PBE0-D3(BJ)//ωB97X-D3(BJ) gives the exchange reaction TiBr4(g) + SiH2Cl2(g) → TiHBr3(g) + SiHBrCl2(g) (remark: not checked against measurements; part of the path wasn't followed, so the barrier may be higher) a singlet TS enthalpy at 298 K with respect to the isolated reactants of 94.0 kJ mol⁻¹.